Simulation summary

| Compound | Symmetry | Theory | Result | experiment |
|---|---|---|---|---|
| Cs$_6$PbBr$_8$ | R$\bar{3}$ | r²SCAN with spin–orbit coupling | SOC-induced valence-band spin splitting 0.00 meV; VB spin-splitting coefficient α 0.00 eV Å; spin-orbit-induced spin splitting in the conduction band 0.00 meV; conduction-band spin-splitting coefficient α 0.00 eV Å | - |
| La$_2$Te$_4$SeS | Amm2 | hybrid DFT (HSE06) | computed E$_{gap}$ 0.00 eV | - |
| Cs$_2$Ga$_6$Ge$_3$Te$_{14}$ | P$\bar{3}$m1 | r²SCAN+rVV10 | distance to the convex hull 0.0 meV atom⁻¹; energy of cohesion 3.18 eV/atom; crystal density 5.26 g/cm3; ΔH$_f$ (incl. SOC) -0.494 eV/atom | density 5.309 g/cm³ (trigonal, X-ray density) |
| Ta$_6$C$_5$ | C2/m | DFT (r2SCAN) | abs. cross section per particle volume (small sphere in water, 400–700 nm) 14 μm²/μm³; abs. cross section per particle volume (small sphere in water, 700–1350 nm) 3.9 μm²/μm³ | - |
| Ag$_2$Zn$_4$Al$_5$ | Pbam | DFT (r2SCAN) | imaginary dielectric function ε$_2$ (interband only) at 3 eV 9.5; imaginary dielectric function ε$_2$ (interband only) at 5 eV 2.0 | - |
| LaZrAs$_2$ | R$\bar{3}$m | DFT (r2SCAN) | Zr–As nearest-neighbor distance 2.78 angstrom; La–As nearest-neighbor distance 3.02 angstrom | - |
| NiCrTeO$_6$ | P$\bar{3}$1c | r²SCAN+U | abs(m$_{spin}$) on Ni (SOC) 1.74 μB; abs(m$_{spin}$) on Cr (SOC) 1.76 μB | - |
| Li$_2$CuF$_5$ | C2/c | hybrid DFT (HSE06) | computed E$_{gap}$ 3.74 eV | - |
| Tl$_2$BaPaCl$_8$ | Pmmm | r²SCAN+rVV10 | distance to the convex hull 53 meV atom⁻¹; energy of cohesion 4.11 eV/atom; crystal density 4.82 g/cm3; ΔH$_f$ (incl. SOC) -2.055 eV/atom | - |
| SrRhO2 | Cmcm | DFT (r2SCAN) | unscreened plasma frequency 3.04 eV; √⟨v_F²⟩ 4.61 ×10⁵ m/s; resistivity–mean free path product (ρλ) 30.1 ×10⁻¹⁶ Ω m²; lowest free-carrier plasma energy 0.45 eV; largest principal value of ω$_p$ 5.20 eV; resistivity × MFP along the best axis 10.8 ×10⁻¹⁶ Ω m² | - |
| Sr$_2$Au$_5$Si$_3$ | Ibam | DFT (r2SCAN) | computed band-gap energy (incl. SOC) 0.00 eV | - |
| AgMnP$_2$Se$_6$ | C2 | r²SCAN+rVV10 | Ag magnetic moment -0.05 μB; Mn magnetic moment 4.08 μB | - |